Computed values

Q: What does WC give for GdTeCl [P4/nmm] (remark: doubtful: the gap is so narrow that the bands may be inverted)?
A: The electron band mass is 0.62 m_0.

Task: estimate the r2SCAN result for Al3B2As5 [Imm2].
Answer: electron band mass 0.31 m_0

Q: What does MVS give for K3Ta2NbO9 [P-3m1]?
A: The electron band mass is 0.44 m_0.

Task: estimate the PBEsol result for In2TeS [Pmn21] (remark: doubtful: the k-points may have missed a band edge, or a crossing of bands).
Answer: electron band mass 0.24 m_0

Q: What does PBEsol give for Fr2KYBr6 [Fm-3m]?
A: The electron band mass is 0.33 m_0.

Q: What does r2SCAN give for CdPbSnS3 [Pmn2_1]?
A: The electron band mass is 0.36 m_0.

Q: What does MS-B86bl give for Mg3ZnSe4 [I-42m]?
A: The electron band mass is 0.20 m_0.

Task: estimate the MS0 result for Ba3OSe2 [P-3m1].
Answer: electron band mass 0.47 m_0

Q: What does PBEsol give for NaAg3TiSe4 [P-43m]?
A: The electron band mass is 0.57 m_0.

Task: estimate the vdW-DF-cx result for Ba2PdH4 [I4/mmm].
Answer: electron band mass 0.58 m_0

Task: estimate the HSE06 result for Be2Al2Si2P3N3 [P1].
Answer: electron band mass 0.45 m_0

Task: estimate the r2SCAN result for AgZnVO4 [I-4].
Answer: electron band mass 1.49 m_0